First-principles data

compound, space group, case, functional, remark, result
an N vacancy near the interface of Si3N4 on the polar faces of GaN, -, "5.1 Å into the amorphous Si3N4 from interface 1, the Ga face, (0001), of GaN against Si3N4, at a site bonded to 3 Si", TASK, one site in one model; includes a wider rearrangement of the stack; the same calculation in HSE06 missed its lab check, "trap energy E_T − E_V for the +1/0 transition, with respect to the GaN valence band 2.16 eV; trap energy E_T − E_V for the 0/-1 transition, with respect to the GaN valence band 2.67 eV"
"free-standing Hf0.5Zr0.5O2 slab (parent phase: tetragonal P42/nmc, orientation: (101), cation layers: 5)", -, "orientation given in the axes of a 3.6 × 3.6 × 5.2 Å cell, Hf planes alternating with Zr planes, 1 NH3 per surface, in-plane cell area 45 Å²", one-shot HSE06 on r²SCAN+rVV10 orbitals and geometries, not checked against measurements; it may have no barrier to the lower form; sensitive to the arrangement of H; only metastable, IP − IP_bare (each from the bulk valence band edge and averaged over both faces) -1.44 eV
gas-phase dissociative electron attachment e⁻ + Si(nPr)Cl → Si(nPr) + Cl⁻, -, -, CCSD(T)//ωB97X-D3(BJ), not checked against measurements, thermochemical reaction threshold ΔE(0 K) 0.97 eV
β-Si3N4, P63/m, "Si on N's site, charge +2, spin 1/2, on the N site with 3 Si at a mean 1.73 Å, about C1 symmetry, nucleus: N with 3 Si at 1.70 to 1.76 Å, 2.76 Å from the atom with the most spin", r²SCAN on HSE06 geometries, in a test radical the isotropic part was over 25% off the all-electron value, ¹⁴N isotropic hyperfine coupling constant 18.9 MHz; b(¹⁴N) in A∥ = a + 2b 6.25 MHz
gas-phase dissociative electron attachment e⁻ + GaH2Et → GaHEt⁻ + H, -, -, PBE0-D3(BJ)//ωB97X-D3(BJ), not checked against measurements, thermochemical reaction threshold ΔE(0 K) 2.27 eV
adsorbed H2S on bare Co(0001), -, molecularly adsorbed at 1.19 per nm², r²SCAN+rVV10, "this method missed its lab check; at best metastable, as a reacted form is lower in r2SCAN+rVV10", adsorption energy (negative if bound) -0.90 eV
4H-carborundum, -, "nitrogen–nitrogen complex (N_i–N_i), 4H polytype, charge -2, Cs symmetry, local vibrational mode: the 3rd highest of 6 found about its light atoms, shared by the defect's N and N", PBEsol at r²SCAN's lattice, further local modes may be missing, harmonic frequency ω 1022 cm^-1
Ru in place of one Mo atom 0.7 Å below the stepped Mo(321) surface, -, -, r²SCAN+rVV10 on rescaled rev-vdW-DF2 geometries, the same calculation in rev-vdW-DF2 missed its lab check on pure metals, E_f(Ru_Mo) with respect to solid Ru and Mo 0.03 eV; E_segr from a like site at 4.0 Å depth to this site (negative if exothermic) -0.50 eV
wurtzite beryllium monoxide, -, "gallium substituting for beryllium (GaBe), net charge +1 e", HSE06 (partly with r²SCAN force constants) + T-matrix, not checked against measurements; the defect's scattering is probably a little low; a weak resonance can come from the cell's size, resonance frequency for phonon scattering 5.2 THz
pre-reaction complex of the gas-phase protolysis HfCl4 + N2H4 → Hf(NH2NH)Cl3 + HCl, -, singlet spin state, ωB97X-D3(BJ), -, length of the Hf–Cl bond that is cleaved in the reaction 2.42 Å; Mayer bond order (MBO) of the Hf–Cl bond cleaved during the reaction 0.91; length of the H–N bond that is cleaved in the reaction 1.01 Å; Mayer bond order (MBO) of the H–N bond cleaved during the reaction 0.95; hafnium–nitrogen distance for the bond that the reaction forms 2.34 Å; Mayer bond order of the Hf–N bond formed in the reaction 0.74
amorphous In-Ga-O with In:Ga = 1:2, -, "O atom (neighbours Ga at 1.92 Å (which has 5 O), In at 2.12 Å (6 O), In at 2.12 Å (4 O); 4.43 Å from the defect) at an O vacancy holding one H (charge 0; as H on metal; the missing O was bonded to 1 In and 2 Ga; nearest metals Ga at 1.6 Å, Ga at 1.7 Å, In at 2.9 Å, Ga at 3.1 Å and Ga at 3.2 Å)", r2SCAN, not checked against measurements; a learned potential made the glass; this form is never the stable one in HSE06, ¹⁷O a_iso -47.6 MHz; smallest-magnitude principal value of the ¹⁷O hyperfine tensor -36.5 MHz; ¹⁷O hyperfine coupling A_yy (intermediate-magnitude principal value) -36.7 MHz; largest-magnitude ¹⁷O A-tensor principal component -69.6 MHz
gas-phase ion-pair formation e⁻ + GePhCl3 → GePhCl2⁺ + Cl⁻ + e⁻, -, -, PBE0-D3(BJ)//ωB97X-D3(BJ), not checked against measurements, thermochemical reaction threshold ΔE(0 K) 7.60 eV